Simulation summary

r2SCAN gives Ba1 Ca2 H6(10-11) (space group P-62m, hexagonal) a surface energy of 0.41 J/m2.